{"formula": "Ni2PtFe", "sg": "Pmm2", "xc": "DFT (PBEsol)", "a [Å]": 2.634, "cell length b [Å]": 4.150, "c [Å]": 4.401, "ρ [g/cm3]": 12.71, "mean nearest-neighbour distance [Å]": 2.522}
{"formula": "AlIn4P3As2", "sg": "R3m", "case": "-1.6% isotropic strain within the (0001) plane", "xc": "DFT (PBE)", "a [Å]": 4.146, "c [Å]": 52.05, "ρ [g/cm3]": 4.688, "mean nearest-neighbour distance [Å]": 2.522, "minimum first-shell coordination distance d_min of P [Å]": 2.375, "longest P–neighbour distance in the first coordination sphere [Å]": 2.572}
{"formula": "CoVOF5", "sg": "P31", "xc": "PBE+U", "a [Å]": 5.316, "c [Å]": 13.40}
{"formula": "Gd2O2Se", "sg": "P-3m1", "case": "-0.75% uniaxial strain along [0001]", "xc": "DFT (PBEsol)", "a [Å]": 3.860, "c [Å]": 6.763, "ρ [g/cm3]": 8.098, "mean nearest-neighbour distance [Å]": 2.417, "minimum first-shell coordination distance d_min of O [Å]": 2.281, "longest O–neighbour distance in the first coordination sphere [Å]": 2.301, "experiment": "unstrained Gd2O2Se (hexagonal La2O3 type, P-3m1): a = 3.873, c = 6.854 Å"}
{"formula": "W2SSe3", "case": "two-dimensional crystal", "xc": "DFT (PBE)", "a [Å]": 3.287, "cell length b [Å]": 5.689, "mean nearest-neighbour distance [Å]": 2.483, "height difference Δz between the highest and lowest atoms [Å]": 3.414}
{"formula": "FeMn2O3", "sg": "P2/m", "xc": "DFT (PBE)", "a [Å]": 5.374, "cell length b [Å]": 3.104, "c [Å]": 7.585, "ρ [g/cm3]": 5.609, "mean nearest-neighbour distance [Å]": 2.178, "lattice angle β of the conventional cell [deg]": 90.41}
{"formula": "tetragonal hafnium(IV) oxide", "xc": "DFT (PBEsol)", "a [Å]": 3.565, "c [Å]": 5.144, "ρ [g/cm3]": 10.69, "mean nearest-neighbour distance [Å]": 2.067, "minimum first-shell coordination distance d_min of Hf [Å]": 2.067, "longest Hf–neighbour distance in the first coordination sphere [Å]": 2.346, "experiment": "HfO2 (phase not stated): density = 10.108 g/cm³ (X-ray diffraction)"}
{"formula": "AlGa3In2As6", "sg": "P1", "xc": "DFT (r2SCAN)", "a [Å]": 4.095, "cell length b [Å]": 6.752, "c [Å]": 10.85, "ρ [g/cm3]": 5.159, "mean nearest-neighbour distance [Å]": 2.481, "minimum first-shell coordination distance d_min of Ga [Å]": 2.445}